First-principles data

| Crystal | Space group | Case | Functional | Remark | Result |
|---|---|---|---|---|---|
| rutile TiO2 | #136 | Mo dopant on a Ti site (Mo_Ti) | r2SCAN | the spin is unsure | local magnetic moment on the Mo atom in charge state -1, within its PAW sphere 1.97 μB |
| baddeleyite-type HfO2 | - | Mo interstitial (Mo_i) | r2SCAN | the spin is unsure; a lower state may be missing | local magnetic moment on the Mo atom in charge state +5, within its PAW sphere 0.70 μB; local magnetic moment on the Mo atom in charge state +3, within its PAW sphere 0.71 μB; local magnetic moment on the Mo atom in charge state +2, within its PAW sphere 1.61 μB; local magnetic moment on the Mo atom in charge state +1, within its PAW sphere 0.81 μB |